DFT results

At the r²SCAN+rVV10 level, tetragonal Mn5Fe2Se8 in I-4m2 shows a CBM spin splitting of 0.91 eV.
According to DFT (r2SCAN), cubic KNaS in P-43m has a ρ of 1.85 g/cm3, an energy above the lowest-energy combination of other phases of 65 meV atom⁻¹ and a cohesive energy of 2.86 eV per atom.
At the r²SCAN+U level, monoclinic Cs2NiO2(O2) in C2/c shows an atomic volume of 22.5 Å³ per atom.
According to DFT (r2SCAN), CaZn2N2 in I4/mmm has a ρ of 5.18 g/cm3 and a cohesive energy of 3.16 eV per atom.
At the DFT (r2SCAN) level, rhombohedral Ba5CoMn3O11 in R3m (remark: the magnetic order is undecided) shows a largest atom-resolved magnetic moment of 3.38 μB, a μ0M of 0.00 T and an E(lowest non-FM order) − E(FM) of 0.0 meV per magnetic atom.
According to hybrid DFT (HSE06), tetragonal CsNaIn2Te4 in I422 has a calculated bandgap of 1.72 eV.
According to DFT (r2SCAN), ThFe2Ni3 in P6/mmm has a largest atom-resolved magnetic moment of 2.85 μB, a μ0M of 0.88 T, a magnitude of the spin polarization at the Fermi level of 48 % and an E(lowest non-FM order) − E(FM) of 47 meV per magnetic atom.
At the r²SCANh level, orthorhombic LuO(OH) in Pnma shows a calculated minimum direct band gap of 5.33 eV and a ρ of 8.38 g/cm3.